Computed values

La3ZnO in Imma by DFT-r2SCAN => minimum eigenvalue of the electron-phonon resistivity tensor ρe-ph at 300 K 87.25 μΩ-cm
AuCu3-type YIn3 in Pm-3m by DFT-PBEsol => minimum eigenvalue of the electron-phonon resistivity tensor ρe-ph at 300 K 12.74 μΩ-cm, ρ_max/ρ_min over crystal directions 1.00, resistivity due to phonon scattering at 77 K, calculated with Ziman's formula 2.48 μΩ-cm, phonon-limited TCR at 300 K 0.348 % per K, Drude transport lifetime τtr at T = 300 K 9.3 fs, Drude plasma frequency ωp from PBEsol 6.44 eV
intermetallic YAgBi₂ in P4/nmm, tetragonal by DFT-PBEsol => minimum eigenvalue of the electron-phonon resistivity tensor ρe-ph at 300 K 15.38 μΩ-cm, ρ_max/ρ_min over crystal directions 2.29, resistivity due to phonon scattering at 77 K, calculated with Ziman's formula 4.03 μΩ-cm, phonon-limited TCR at 300 K 0.343 % per K, Drude transport lifetime τtr at T = 300 K 11.7 fs, Drude plasma frequency ωp from PBEsol 4.70 eV
intermetallic SrGa₂ in P6/mmm, hexagonal by DFT-PBEsol => minimum eigenvalue of the electron-phonon resistivity tensor ρe-ph at 300 K 25.41 μΩ-cm, ρ_max/ρ_min over crystal directions 2.29, resistivity due to phonon scattering at 77 K, calculated with Ziman's formula 5.94 μΩ-cm, phonon-limited TCR at 300 K 0.351 % per K, Drude transport lifetime τtr at T = 300 K 10.2 fs, Drude plasma frequency ωp from PBEsol 3.91 eV
CaTaN2 in R-3m by DFT-PBEsol => minimum eigenvalue of the electron-phonon resistivity tensor ρe-ph at 300 K 33.23 μΩ-cm, ρ_max/ρ_min over crystal directions 1.76, resistivity due to phonon scattering at 77 K, calculated with Ziman's formula 5.39 μΩ-cm, phonon-limited TCR at 300 K 0.410 % per K, Drude transport lifetime τtr at T = 300 K 4.2 fs, Drude plasma frequency ωp from PBEsol 5.45 eV
BaMg2Sn2 in P4/nmm by DFT-PBEsol => minimum eigenvalue of the electron-phonon resistivity tensor ρe-ph at 300 K 34.14 μΩ-cm, ρ_max/ρ_min over crystal directions 11.86, resistivity due to phonon scattering at 77 K, calculated with Ziman's formula 10.73 μΩ-cm, phonon-limited TCR at 300 K 0.343 % per K, Drude transport lifetime τtr at T = 300 K 10.1 fs, Drude plasma frequency ωp from PBEsol 3.15 eV
Y₃Se₂S₂ in C2/m, monoclinic by DFT-r2SCAN => minimum eigenvalue of the electron-phonon resistivity tensor ρe-ph at 300 K 27.20 μΩ-cm
LiPd in P-6m2 by DFT-r2SCAN => minimum eigenvalue of the electron-phonon resistivity tensor ρe-ph at 300 K 2.23 μΩ-cm
titanium vanadium carbide TiV₅C₆ in C2/m, monoclinic by DFT-r2SCAN => minimum eigenvalue of the electron-phonon resistivity tensor ρe-ph at 300 K 39.75 μΩ-cm
Ca2Er3Te6 in C2/m by DFT-PBEsol => minimum eigenvalue of the electron-phonon resistivity tensor ρe-ph at 300 K 31.05 μΩ-cm, ρ_max/ρ_min over crystal directions 1.24, resistivity due to phonon scattering at 77 K, calculated with Ziman's formula 6.70 μΩ-cm, phonon-limited TCR at 300 K 0.347 % per K, Drude transport lifetime τtr at T = 300 K 18.8 fs, Drude plasma frequency ωp from PBEsol 2.78 eV
intermetallic La₂Y₂Rh₃ in I2₁3, cubic by DFT-r2SCAN => minimum eigenvalue of the electron-phonon resistivity tensor ρe-ph at 300 K 131.47 μΩ-cm
intermetallic SrCa₂Zn₂ in Cmmm, orthorhombic by DFT-PBEsol => minimum eigenvalue of the electron-phonon resistivity tensor ρe-ph at 300 K 16.12 μΩ-cm, ρ_max/ρ_min over crystal directions 2.84, resistivity due to phonon scattering at 77 K, calculated with Ziman's formula 4.78 μΩ-cm, phonon-limited TCR at 300 K 0.347 % per K, Drude transport lifetime τtr at T = 300 K 12.8 fs, Drude plasma frequency ωp from PBEsol 3.99 eV
yttrium boride YB₄ in P4/mbm, tetragonal by DFT-r2SCAN => minimum eigenvalue of the electron-phonon resistivity tensor ρe-ph at 300 K 12.29 μΩ-cm
barium silver oxide BaAgO₂ in P4/mmm, tetragonal by DFT-r2SCAN => minimum eigenvalue of the electron-phonon resistivity tensor ρe-ph at 300 K 15.63 μΩ-cm
intermetallic YTh₃ in Pm3̄m, cubic by DFT-PBEsol => minimum eigenvalue of the electron-phonon resistivity tensor ρe-ph at 300 K 32.80 μΩ-cm, ρ_max/ρ_min over crystal directions 1.00, resistivity due to phonon scattering at 77 K, calculated with Ziman's formula 7.18 μΩ-cm, phonon-limited TCR at 300 K 0.341 % per K, Drude transport lifetime τtr at T = 300 K 5.7 fs, Drude plasma frequency ωp from PBEsol 5.12 eV
intermetallic Ba₃Cd₅ in P6₃/mmc, hexagonal by DFT-r2SCAN => minimum eigenvalue of the electron-phonon resistivity tensor ρe-ph at 300 K 67.02 μΩ-cm
calcium silver silicide Ca₂AgSi₃ in Fmmm, orthorhombic by DFT-r2SCAN => minimum eigenvalue of the electron-phonon resistivity tensor ρe-ph at 300 K 31.10 μΩ-cm
strontium nitride Sr₂N in R3̄m, rhombohedral by DFT-r2SCAN => minimum eigenvalue of the electron-phonon resistivity tensor ρe-ph at 300 K 5.85 μΩ-cm
ScRh₆SiP₃ in P6̄, hexagonal by DFT-r2SCAN => minimum eigenvalue of the electron-phonon resistivity tensor ρe-ph at 300 K 116.80 μΩ-cm
Zr3ZnB in Cmcm by DFT-r2SCAN => minimum eigenvalue of the electron-phonon resistivity tensor ρe-ph at 300 K 49.90 μΩ-cm
intermetallic FePd₅ in Cmmm, orthorhombic by DFT-PBEsol => minimum eigenvalue of the electron-phonon resistivity tensor ρe-ph at 300 K 4.48 μΩ-cm, mean spin polarization of the phonon-limited electrical conductivity 75 %, magnitude of the mean phonon-limited current spin polarization 75 %, maximum spin polarization of the phonon-limited current over all directions 78 %
Y2GaGe2 in Immm by DFT-r2SCAN => minimum eigenvalue of the electron-phonon resistivity tensor ρe-ph at 300 K 21.74 μΩ-cm
BaMg2Ag3 in Cmcm by DFT-r2SCAN => minimum eigenvalue of the electron-phonon resistivity tensor ρe-ph at 300 K 26.22 μΩ-cm
ordered TiGe₁.₅Si₀.₅ in Pmma, orthorhombic by DFT-PBEsol => minimum eigenvalue of the electron-phonon resistivity tensor ρe-ph at 300 K 16.27 μΩ-cm, ρ_max/ρ_min over crystal directions 3.01, resistivity due to phonon scattering at 77 K, calculated with Ziman's formula 2.01 μΩ-cm, phonon-limited TCR at 300 K 0.400 % per K, Drude transport lifetime τtr at T = 300 K 25.2 fs, Drude plasma frequency ωp from PBEsol 3.02 eV